| Formula | Space group | Method | ρλ product [10⁻¹⁶ Ω m²] | Resistivity–mean free path product along the most favorable axis [10⁻¹⁶ Ω m²] | Product of bulk resistivity and mean free path along the least favourable axis [10⁻¹⁶ Ω m²] | Current spin polarisation (positive for majority spin) [%] |
|---|---|---|---|---|---|---|
| intermetallic TaW4 | I4/m | DFT (r2SCAN) | 10.6 | 10.4 | 10.7 | 0.00 |
| Na5Al32Ge4 (sodium aluminum germanide) | P-4m2 | r2SCAN+rVV10 | 13.3 | 9.0 | 221.3 | 0.00 |
| MnP-type NiSi | - | DFT (PBEsol) | 12.8 | 10.9 | 15.3 | 0.00 |